DFT results

* MoTe₂ in P6₃/mmc: hybrid DFT (HSE06) N_v*K* for holes (HSE06) 1.3, density of states effective mass of holes calculated with the HSE06 hybrid functional 1.46 m_0, m_h* in the lightest direction (HSE06) 0.94 m_0, largest principal hole effective mass (HSE06) 3.16 m_0, HSE06 minimum direct VB1–VB2 splitting near the VBM 0.00 eV, assured hole Fermi surface complexity factor (HSE06) 1.3
* Bi₄Ti₂SnO₁₂ in R3: r2SCAN, static, by perturbation theory powder average of the second-order non-linear coefficient d at zero frequency 9.19 pm/V, maximum co-polarised NLO coefficient d in the static limit 12.47 pm/V
* Lu₃ScPb₂Po₂ in R3m: DFT (r2SCAN) V/N 29.5 A^3/atom
* K2SiP2 in Ibam: DFT (r2SCAN) high-frequency relative permittivity 5.04
* Mg(SCN)₂ in C2/m: r2SCAN+rVV10 formation enthalpy -0.30 eV/atom
* LiTl₄F₅ in I4/m: hybrid DFT (HSE06) calculated energy gap 3.26 eV
* Ba₂Ge in Pnma: r2SCAN+rVV10 ρ 5.05 g/cm^3, decomposition energy ΔE_d (compound minus competing phases) -71 meV per atom, cohesion energy 3.50 eV/atom
* CaMg₂ in Fd3̄m: DFT (r2SCAN) hyperbolic bandwidth 0.00 eV, chroma in the L*a*b* color space 19, L* 92, a* (+ red, − green) -3, yellowness (b*) 19, minimum plasma energy over polarizations 5.26 eV